Crystal & Symmetry & Functional & Remark & Result \\
\hline
GaSiO3 & P-31m, trigonal & PBEsol & - & bulk modulus K 149 GPa \\
Rb4SBr2 & I4_1/amd, tetragonal & r2SCAN & - & ion-clamped dielectric constant (r²SCAN) 2.71 \\
AgMg2AlTe4 & I-42m, tetragonal & GLLB-SC & - & calculated GLLB-SC direct–fundamental gap difference 0.00 eV \\
chalcopyrite LiInSe2 & I-42d & r2SCAN & no self-trapped carrier was found & self-trapping energy E_ST of a hole 0.00 eV \\